HSE06 run on NaLi2Bi (Fm-3m) finished: theoretical least direct gap = 1.06 eV, theoretical band gap with spin-orbit coupling = 0.20 eV, theoretical least direct gap with spin-orbit coupling = 0.44 eV
r²SCAN+rVV10 run on NH₄Li(NH₃)₄PNH₂S₃·NH₃ (P1̄, no. 2) finished: electrons per atom (filled shells, S 3p) = 4.7, band centre from the valence band top (filled shells, S 3p) = -1.42 eV